Crystal; Symmetry; Theory; Calculated least direct gap [eV]
LiBaPO₄ (lithium barium phosphate); P6₃; hybrid DFT (HSE06); 6.63